First-principles data

Al(C2H5)3 adsorbed on Al-terminated θ-CuAl2(001) precovered with 1.1 dmap per nm², 1.83 nm² cell, dmap: 1-dimethylamino-2-propoxide / rev-vdW-DF2 (remark: it may split as it lands) / adsorbate-induced work function change 0.27 eV / highest adsorbate normal-mode frequency (harmonic approximation) 2999 cm⁻¹
low quartz (silicon dioxide), As_Si-N_O associate, charge -1, spin 1/2, about C1 symmetry, nucleus: O with 1 Si at 1.61 Å and 1 As at 1.80 Å, 1.8 Å from the atom with the most spin / DFT-HSE06 (remark: this charge is never the stable one) / a_iso(¹⁷O) -55.8 MHz / b(¹⁷O) in A∥ = a + 2b -4.34 MHz / ¹⁷O CQ -7.20 MHz / quadrupolar asymmetry parameter ηQ 0.35 / N↑ − N↓ in the atom's Voronoi cell 0.029 electrons / local s-channel spin population (PAW-sphere projection) 0.006 electrons
amorphous Si3N4 bearing 4.3 NH2 groups and 4.3 NH groups per square nanometer, C atom (in C6H10; bonded to 3 H and C; one of 2 alike) of reacted 3-hexyne (inserted into a surface Si-N bond), coverage 0.86 per nm² / r2SCAN ΔSCF on r2SCAN+rVV10 geometries (remark: its lab check passed, but had no case like this; one small patch, and a learned potential made the glass; the surface is metastable, as it has a lower form; other products may be lower) / carbon 1s ionisation energy referred to the adsorbate-free surface's vacuum level after calibration against a single measured line 288.93 eV
thermal ALD of Ir on Ir(111) from Ir(C2H4)2(acac), then O2, then NH3, doses: 10 Pa for 2 s then 100 Pa for 10 s then 100 Pa for 10 s, with 5 s purges, acac: acetylacetonate / a mean-field microkinetic model on r2SCAN+rVV10//rev-vdW-DF2 (worse than guessing on published processes) (remark: this model missed its lab check; the model has no sink for the precursor's carbon, so any that stays limits growth) / ALD window start temperature (temperature scan 50 to 400 °C) 225 °C
bare Mo(110), reaction IiPr → C9H15N2* + H* (by C-H scission; IiPr = 1,3-diisopropylimidazol-2-ylidene), 1.12 nm² cell / r2SCAN+rVV10 / transition-state Bader charge of the reacting Mo atom 0.25 e / transition-state Bader charge of the reacting C atom -0.23 e / transition-state Bader charge of the reacting H atom -0.17 e
2H-phase MoTe2 (P63/mmc) with 4.17% Re-for-Mo substitution (dopant concentration 5.4×10²⁰ cm⁻³), bulk layered crystal, periodic array of neutral dopants, at the undoped r2SCAN+rVV10 lattice, site symmetry mm2, no spin-orbit coupling / TASK on r2SCAN+rVV10 geometries (remark: not checked against measurements; another form is close in energy, and other methods may prefer it; other states lie between the host-like edges) / calculated doping-induced band gap change between the host-like band edges -0.004 eV
vapor-phase FeCl2(CO)3 splitting into neutral FeCl2(CO)2 and CO fragments / PBE0-D3(BJ)//ωB97X-D3(BJ) (remark: not checked against measurements; a ground state's spin is unsure) / BDE(0 K) 0.18 eV
molybdenum–tellurium neutral-atom pair in isolation, lowest electronic state found, relative to the separate atoms / scalar-relativistic CCSD(T) (remark: not checked against measurements) / interaction energy at a separation of 2.4 Å -2.354 eV
alpha-AlF3 [R-3c], interstitial Cl / r2SCAN with HSE06 band edges (remark: a lower state may be missing; the carriers may be the host's own; a charge may not be stable; the guest may have taken a host atom's site) / most positive stable charge state 3 e
the gas-phase dissociative ionization e⁻ + SiHMe2Cl → SiHMe2 + Cl⁺ + 2 e⁻ / r2SCAN-D4//ωB97X-D3(BJ) (remark: not checked against measurements) / minimum energy thermochemically required for the reaction at 0 K 17.86 eV
COH(ads) → OH(ads) + C(ads) on mixed-terminated (Ni/Si) NiSi(111) / rev-vdW-DF2 (remark: this method missed its lab check) / energy barrier for the surface reaction from the adsorbed initial state 0.32 eV
polar orthorhombic (Pca21) ZrO2 with Al on 12.5% of the cation sites and Nb on 12.5% of the cation sites, stress-free, one quasi-random Zr24Al4Nb4O64 cell / r2SCAN+rVV10 / direction-averaged clamped-strain static permittivity 27.8 / εa at fixed strain (static, long axis) 20.1 / static dielectric tensor component ε22 at constant strain 30.3 / static dielectric constant along the polar c axis at fixed strain 33.0